DFT results

β-Si3N4(0001) with 6.0 NH2 and 6.0 NH per nm², reaction N-Hf(C5H5)(NMe2)2* + N2H4 → N-Hf(C5H5)(NMe2)(NHNH2)* + HNMe2 (co-reactant's ligand exchange; following N-H* + HfCp(NMe2)3 → N-Hf(C5H5)(NMe2)2* + HNMe2; the grafted Hf is bonded to one NH of the surface), 1.50 nm² cell by r2SCAN+rVV10 -> H-N distance at the transition state (a bond that the reaction forms) 1.24 Å, Hf-N distance at the transition state (a bond that the reaction forms) 2.39 Å, N-H distance at the transition state (a bond that the reaction breaks) 1.32 Å, Hf-N distance at the transition state (a bond that the reaction breaks) 2.33 Å, lower bound on the transition state's imaginary frequency 990 cm-1
OH-terminated α-cristobalite SiO2(101), 4.9 single SiOH/nm², reaction B-O-H* + Hf(NMe2)4 → B-O-Hf(NMe2)3* + HNMe2 (next cycle's ligand exchange; following O-H* + BCl3 → O-BCl2* + HCl and then O-BCl2* + H2O → O-BCl(OH)* + HCl and then O-BCl(OH)* + H2O → O-B(OH)2* + HCl; the grafted B is bonded to one O of the surface), 1.63 nm² surface cell by r2SCAN+rVV10 -> H-N distance at the transition state (a bond that the reaction forms) 1.38 Å, Hf-O distance at the transition state (a bond that the reaction forms) 2.51 Å, O-H distance at the transition state (a bond that the reaction breaks) 1.17 Å, Hf-N distance at the transition state (a bond that the reaction breaks) 2.15 Å, lower bound on the transition state's imaginary frequency 881 cm-1
hydroxylated m-HfO2(-111), OH_t = 2.3 nm⁻² and OH_br = 2.3 nm⁻² (t = terminal, br = bridging), reaction O-Hf(NEtMe)3* + H2O → O-Hf(NEtMe)2(OH)* + HNEtMe (co-reactant's ligand exchange; following O-H* + Hf(NEtMe)4 → O-Hf(NEtMe)3* + HNEtMe; the grafted Hf is bonded to two O of the surface), 1.31 nm² surface cell by r2SCAN+rVV10 -> H-N distance at the transition state (a bond that the reaction forms) 1.45 Å, Hf-O distance at the transition state (a bond that the reaction forms) 2.33 Å, O-H distance at the transition state (a bond that the reaction breaks) 1.10 Å, Hf-N distance at the transition state (a bond that the reaction breaks) 2.29 Å, lower bound on the transition state's imaginary frequency 365 cm-1
amorphous InGaZnO4 with a surface OH concentration of 6.9 per nm², reaction O-H* + Ta(NtBu)(NEt2)3 → O-Ta(NtBu)(NEt2)2* + HNEt2 (first ligand exchange), 1.16 nm² surface cell by r2SCAN+rVV10 (remark: crowded by its periodic images; one patch of a glass that a learned potential made) -> H-N distance at the transition state (a bond that the reaction forms) 1.43 Å, Ta-O distance at the transition state (a bond that the reaction forms) 2.27 Å, O-H distance at the transition state (a bond that the reaction breaks) 1.11 Å, Ta-N distance at the transition state (a bond that the reaction breaks) 2.22 Å, lower bound on the transition state's imaginary frequency 135 cm-1
pristine (100) surface of TiN, reaction Hthd → C11H19O2* + H* (by C-H scission, with the H going to the surface's N; Hthd = 2,2,6,6-tetramethyl-3,5-heptanedione (enol)), 1.78 nm² supercell by r2SCAN+rVV10 -> H-N distance at the transition state (a bond that the reaction forms) 1.16 Å, C-H distance at the transition state (a bond that the reaction breaks) 1.64 Å, lower bound on the transition state's imaginary frequency 552 cm-1
hydroxylated hexagonal La2O3(0001) with a surface OH concentration of 10.0 × 10¹⁴ cm⁻², reaction O-H* + O-Hf(NEtMe)3* → (O)2Hf(NEtMe)2* + HNEtMe (later ligand exchange; following O-H* + Hf(NEtMe)4 → O-Hf(NEtMe)3* + HNEtMe; the grafted Hf is bonded to one O and one OH of the surface), 1.20 nm² surface cell by r2SCAN+rVV10 -> H-N distance at the transition state (a bond that the reaction forms) 1.41 Å, Hf-O distance at the transition state (a bond that the reaction forms) 2.20 Å, O-H distance at the transition state (a bond that the reaction breaks) 1.16 Å, Hf-N distance at the transition state (a bond that the reaction breaks) 2.36 Å, lower bound on the transition state's imaginary frequency 797 cm-1
OH-terminated amorphous Al2O3 (7.2 OH nm⁻²), reaction C2H2N3* + H* → triazole at a full inhibitor layer of 1,2,4-triazole (bound by triazole + OH* → C2H2N3* + H2O; 2.7 per nm²), 1.11 nm² supercell by r2SCAN+rVV10 (remark: one patch of a glass that a learned potential made; the slab has a lower form) -> H-N distance at the transition state (a bond that the reaction forms) 1.24 Å, O-H distance at the transition state (a bond that the reaction breaks) 1.45 Å, lower bound on the transition state's imaginary frequency 1137 cm-1
Si(100)-2×1 slab with one NH2 on every dimer atom on one side of the row and one H on every dimer atom on the other, reaction N-H* + Zr(NMe2)4 → N-Zr(NMe2)3* + HNMe2 (first ligand exchange), 1.18 nm² supercell by r2SCAN+rVV10 -> H-N distance at the transition state (a bond that the reaction forms) 1.34 Å, Zr-N distance at the transition state (a bond that the reaction forms) 2.43 Å, N-H distance at the transition state (a bond that the reaction breaks) 1.26 Å, Zr-N distance at the transition state (a bond that the reaction breaks) 2.30 Å, lower bound on the transition state's imaginary frequency 1055 cm-1
Cu native-oxide surrogate, Cu2O(100) with 5.6 bridging OH per square nanometer, reaction O-H* + HfCp(NMe2)3 → O-Hf(C5H5)(NMe2)2* + HNMe2 (HfCp(NMe2)3 = (cyclopentadienyl)tris(dimethylamido)hafnium), 1.43 nm² supercell by r2SCAN+rVV10 -> H-N distance at the transition state (a bond that the reaction forms) 1.41 Å, Hf-O distance at the transition state (a bond that the reaction forms) 2.67 Å, O-H distance at the transition state (a bond that the reaction breaks) 1.11 Å, Hf-N distance at the transition state (a bond that the reaction breaks) 2.20 Å, lower bound on the transition state's imaginary frequency 207 cm-1, zero-point correction to the transition-state energy (relative to the separated reactants) -0.03 eV
bare Ru(0001) slab, reaction C6H6N* + NH3 → aniline + NH2* at a full inhibitor layer of aniline (bound by aniline → C6H6N* + ½ H2; 1.9 per nm²), 1.57 nm² supercell by r2SCAN+rVV10 -> H-N distance at the transition state (a bond that the reaction forms) 1.21 Å, N-H distance at the transition state (a bond that the reaction breaks) 1.39 Å, N-Ru distance at the transition state (a bond that the reaction breaks) 2.18 Å, C-Ru distance at the transition state (a bond that the reaction breaks, shortest of 8) 2.14 Å, C-Ru distance at the transition state (a bond that the reaction breaks, longest of 8) 2.76 Å, lower bound on the transition state's imaginary frequency 925 cm-1
monoclinic ZrO2(-111) with a bridging hydroxyl coverage of 4.5 OH/nm², reaction O-H* + (O)2Zr(C5H5)(NMe2)* → (O)3Zr(C5H5)* + HNMe2 (later ligand exchange; following O-H* + ZrCp(NMe2)3 → O-Zr(C5H5)(NMe2)2* + HNMe2 and then O-H* + O-Zr(C5H5)(NMe2)2* → (O)2Zr(C5H5)(NMe2)* + HNMe2; the grafted Zr is bonded to three O of the surface), 1.33 nm² surface cell by r2SCAN+rVV10 -> H-N distance at the transition state (a bond that the reaction forms) 1.43 Å, O-H distance at the transition state (a bond that the reaction breaks) 1.16 Å, Zr-N distance at the transition state (a bond that the reaction breaks, shorter of two) 2.39 Å, Zr-N distance at the transition state (a bond that the reaction breaks, longer of two) 3.41 Å, lower bound on the transition state's imaginary frequency 816 cm-1
hydroxylated MgO(111) bearing 13.1 bridging OH groups per nm², reaction O-H* + Hf(NMe2)4 → O-Hf(NMe2)3* + HNMe2 (first ligand exchange), 0.91 nm² surface cell by r2SCAN+rVV10 (remark: crowded by its periodic images) -> H-N distance at the transition state (a bond that the reaction forms) 1.21 Å, Hf-O distance at the transition state (a bond that the reaction forms) 2.05 Å, O-H distance at the transition state (a bond that the reaction breaks) 1.30 Å, Hf-N distance at the transition state (a bond that the reaction breaks) 2.43 Å, lower bound on the transition state's imaginary frequency 540 cm-1